r²SCAN+rVV10, against HSE06's band edges gives tellurium at the iodine position (Te<sub>I</sub>) in germanium(II) iodide (space group Fddd) a defect donor level below the conduction band edge of 2.34 eV, an acceptor transition level of the dopant relative to the valence-band maximum of 0.32 eV and a depth of the defect's deepest level from the nearer band edge of 0.32 eV. r²SCAN, against HSE06's band edges predicts that phosphorus at the sulfur position (P<sub>S</sub>) in LiAgAlBS<sub>4</sub> (space group I-4) has a defect donor level below the conduction band edge of 2.92 eV, an acceptor ionization energy of 1.31 eV, a depth of the defect's deepest level from the nearer band edge of 1.31 eV, an acceptor-related emission peak energy of 1.79 eV and a defect capture barrier E<sub>b</sub> (classical) of 3.12 eV. r²SCAN, against HSE06's band edges predicts that a hydrogen interstitial defect (H<sub>i</sub>) in CuAlSi<sub>2</sub>As<sub>4</sub> (space group I-4) has a defect donor level below the conduction band edge of 0.75 eV, an acceptor ionization energy of 0.66 eV, a depth of the defect's deepest level from the nearer band edge of 0.66 eV and a ΔE<sub>form</sub>(H_i, q = +1) at the VBM of 1.21 eV. r²SCAN, against HSE06's band edges predicts that a hydrogen interstitial defect (H<sub>i</sub>) in Na<sub>2</sub>Cu<sub>2</sub>MgZnTe<sub>4</sub> (space group Pm) has a defect donor level below the conduction band edge of 1.42 eV, an acceptor ionization energy of 0.05 eV, a depth of the defect's deepest level from the nearer band edge of 0.05 eV and a ΔE<sub>form</sub>(H_i, q = +1) at the VBM of 1.66 eV. r²SCAN, against HSE06's band edges predicts that Rb on Sr's site in tetragonal SrTiO3 (space group I4/mcm) has a defect donor level below the conduction band edge of 3.20 eV, an acceptor transition level of the dopant relative to the valence-band maximum of 0.24 eV and a depth of the defect's deepest level from the nearer band edge of 0.24 eV. r²SCAN, against HSE06's band edges predicts that a magnesium interstitial defect (Mg<sub>i</sub>) in Sr<sub>3</sub>Al<sub>2</sub>Ge<sub>3</sub>O<sub>12</sub> (space group Ia-3d) has a defect donor level below the conduction band edge of 1.81 eV and a depth of the defect's deepest level from the nearer band edge of 1.81 eV. r²SCAN, against HSE06's band edges gives nitrogen at the oxygen position (N<sub>O</sub>) in TlIn(BO<sub>3</sub>)<sub>2</sub> (space group R-3) a defect donor level below the conduction band edge of 3.02 eV, an acceptor ionization energy of 2.30 eV and a depth of the defect's deepest level from the nearer band edge of 0.90 eV. r²SCAN, against HSE06's band edges gives nitrogen at the oxygen position (N<sub>O</sub>) in Mg<sub>4</sub>ZnO<sub>5</sub> (space group C2/m) a defect donor level below the conduction band edge of 4.12 eV, an energy depth of the deepest N-related level of 2.11 eV and an acceptor ionization energy of 2.11 eV. r²SCAN, against HSE06's band edges gives a hydrogen interstitial defect (H<sub>i</sub>) in Be<sub>32</sub>NiTe<sub>32</sub> (space group R3m) a defect donor level below the conduction band edge of 1.22 eV, an acceptor ionization energy of 0.87 eV, a depth of the defect's deepest level from the nearer band edge of 0.87 eV and a ΔE<sub>form</sub>(H_i, q = +1) at the VBM of 1.03 eV. r²SCAN, against HSE06's band edges predicts that a chlorine interstitial defect (Cl<sub>i</sub>) in Mg<sub>3</sub>WO<sub>6</sub> (space group R-3) has a defect donor level below the conduction band edge of 2.34 eV, a depth of the defect's deepest level from the nearer band edge of 2.34 eV and an acceptor ionization energy of 2.48 eV. r²SCAN, against HSE06's band edges gives arsenic at the selenium position (As<sub>Se</sub>) in sulvanite-type copper tantalum selenide (space group P-43m) a defect donor level below the conduction band edge of 2.20 eV. r²SCAN, against HSE06's band edges predicts that nitrogen at the oxygen position (N<sub>O</sub>) in Al<sub>3</sub>As<sub>5</sub>O<sub>12</sub> (space group R3) has a defect donor level below the conduction band edge of 4.04 eV, an acceptor ionization energy of 0.96 eV and an energy depth of the deepest N-related level of 0.96 eV. a hydrogen-like model (on r²SCAN+rVV10's band mass) gives a hydrogen interstitial defect (H<sub>i</sub>) in Hg<sub>2</sub>SnSe<sub>4</sub> (space group I-4) (remark: a hydrogen-like estimate) a defect donor level below the conduction band edge of 0.00 eV and a depth of the defect's deepest level from the nearer band edge of 0.00 eV. r²SCAN+rVV10, against HSE06's band edges predicts that lithium at the copper position (Li<sub>Cu</sub>) in CuPN<sub>2</sub> (space group I-42d) has a defect donor level below the conduction band edge of 3.18 eV and a depth of the defect's deepest level from the nearer band edge of 0.09 eV. r²SCAN, against HSE06's band edges predicts that a hydrogen interstitial defect (H<sub>i</sub>) in gallium(I) iodide (space group Cmcm) (remark: relaxed again to a volume 13% larger than its try's) has a defect donor level below the conduction band edge of 0.79 eV, an acceptor ionization energy of 1.48 eV, a depth of the defect's deepest level from the nearer band edge of 0.79 eV and a ΔE<sub>form</sub>(H_i, q = +1) at the VBM of -0.07 eV. r²SCAN, against HSE06's band edges gives interstitial Cu in Ca4AlTaO8 (space group P21/c) a defect donor level below the conduction band edge of 1.07 eV, an acceptor ionization energy of 4.18 eV and a depth of the defect's deepest level from the nearer band edge of 1.45 eV. r²SCAN+rVV10, against HSE06's band edges predicts that Te on I's site in Cs2HfI6 (space group Fm-3m) has a defect donor level below the conduction band edge of 2.20 eV, an acceptor transition level of the dopant relative to the valence-band maximum of 1.40 eV and a depth of the defect's deepest level from the nearer band edge of 1.40 eV. r²SCAN, against HSE06's band edges gives a hydrogen interstitial defect (H<sub>i</sub>) in PbLa<sub>2</sub>S<sub>4</sub> (space group I-42d) a defect donor level below the conduction band edge of 0.88 eV, an acceptor ionization energy of 1.91 eV and a depth of the defect's deepest level from the nearer band edge of 0.88 eV. r²SCAN, against HSE06's band edges predicts that a hydrogen interstitial defect (H<sub>i</sub>) in chalcopyrite copper gallium ditelluride (space group I-42d) has a defect donor level below the conduction band edge of 0.71 eV, an acceptor ionization energy of 0.61 eV, a depth of the defect's deepest level from the nearer band edge of 0.61 eV and a ΔE<sub>form</sub>(H_i, q = +1) at the VBM of 1.44 eV. r²SCAN+rVV10, against HSE06's band edges gives a tellurium monovacancy (V<sub>Te</sub>) in KBa<sub>7</sub>Bi<sub>2</sub>SbTe<sub>3</sub> (space group P1) a defect donor level below the conduction band edge of 0.64 eV and a depth of the defect's deepest level from the nearer band edge of 0.64 eV. r²SCAN+rVV10, against HSE06's band edges gives interstitial H in NaIrS2 (space group R-3m) a defect donor level below the conduction band edge of 1.31 eV, an acceptor ionization energy of 1.04 eV and a depth of the defect's deepest level from the nearer band edge of 1.04 eV. r²SCAN, against HSE06's band edges predicts that a hydrogen interstitial defect (H<sub>i</sub>) in La<sub>2</sub>HgO<sub>2</sub>Te<sub>2</sub> (space group P4<sub>2</sub>/nmc) has a defect donor level below the conduction band edge of 0.38 eV, an acceptor ionization energy of 1.15 eV, a depth of the defect's deepest level from the nearer band edge of 0.38 eV and a ΔE<sub>form</sub>(H_i, q = +1) at the VBM of 0.70 eV. r²SCAN+rVV10, against HSE06's band edges gives a hydrogen interstitial defect (H<sub>i</sub>) in Sn<sub>3</sub>O<sub>2</sub>F<sub>2</sub> (space group C2/c) a defect donor level below the conduction band edge of 0.57 eV, an acceptor ionization energy of 0.74 eV, a depth of the defect's deepest level from the nearer band edge of 0.57 eV and a ΔE<sub>form</sub>(H_i, q = +1) at the VBM of 1.18 eV. r²SCAN+rVV10, against HSE06's band edges predicts that a hydrogen interstitial defect (H<sub>i</sub>) in Ca<sub>3</sub>BiI<sub>3</sub> (space group I4<sub>1</sub>32) has a defect donor level below the conduction band edge of 1.23 eV, an acceptor ionization energy of 0.92 eV and a depth of the defect's deepest level from the nearer band edge of 0.92 eV. r²SCAN+rVV10, against HSE06's band edges gives a hydrogen interstitial defect (H<sub>i</sub>) in Ag<sub>2</sub>SiSe<sub>3</sub> (space group Cmc2<sub>1</sub>) a defect donor level below the conduction band edge of 0.76 eV, an acceptor ionization energy of 0.72 eV and a depth of the defect's deepest level from the nearer band edge of 0.72 eV. r²SCAN+rVV10, against HSE06's band edges gives a hydrogen interstitial defect (H<sub>i</sub>) in tin(II) oxide (space group Pca2<sub>1</sub>) a defect donor level below the conduction band edge of 0.75 eV, an acceptor ionization energy of 1.51 eV, a depth of the defect's deepest level from the nearer band edge of 0.75 eV and a ΔE<sub>form</sub>(H_i, q = +1) at the VBM of 0.25 eV. r²SCAN, against HSE06's band edges predicts that interstitial Be in KZnP (space group P63/mmc) has a defect donor level below the conduction band edge of 0.51 eV, an acceptor ionization energy of 1.41 eV and a depth of the defect's deepest level from the nearer band edge of 0.51 eV. r²SCAN, against HSE06's band edges gives aluminum at the titanium position (Al<sub>Ti</sub>) in LaYTiO<sub>5</sub> (space group Pnma) a defect donor level below the conduction band edge of 4.03 eV, an acceptor ionization energy of 1.15 eV and a depth of the defect's deepest level from the nearer band edge of 1.15 eV. r²SCAN+rVV10, against HSE06's band edges predicts that Te on I's site in Li2AgI3 (space group Cmc21) has a defect donor level below the conduction band edge of 3.74 eV, an acceptor ionization energy of 1.73 eV, a depth of the defect's deepest level from the nearer band edge of 1.73 eV, an acceptor-related emission peak energy of 2.11 eV and a defect capture barrier E<sub>b</sub> (classical) of 2.86 eV. r²SCAN+rVV10, against HSE06's band edges predicts that Te on I's site in LuCuI4 (space group Pc) (remark: relaxed again to a b axis 10% shorter than its try's) has a defect donor level below the conduction band edge of 2.81 eV, an acceptor ionization energy of 1.38 eV, a depth of the defect's deepest level from the nearer band edge of 1.38 eV, an acceptor-related emission peak energy of 1.57 eV and a defect capture barrier E<sub>b</sub> (classical) of 1.90 eV. r²SCAN, against HSE06's band edges predicts that aluminum at the titanium position (Al<sub>Ti</sub>) in Ti<sub>3</sub>O<sub>3</sub>N<sub>2</sub> (space group Amm2) has a defect donor level below the conduction band edge of 1.55 eV, an acceptor ionization energy of 1.27 eV and a depth of the defect's deepest level from the nearer band edge of 1.27 eV. r²SCAN, against HSE06's band edges predicts that a hydrogen interstitial defect (H<sub>i</sub>) in boron monoarsenide (space group P4<sub>2</sub>/mnm) has a defect donor level below the conduction band edge of 1.09 eV, an acceptor ionization energy of 0.53 eV, a depth of the defect's deepest level from the nearer band edge of 0.53 eV and a ΔE<sub>form</sub>(H_i, q = +1) at the VBM of 2.06 eV.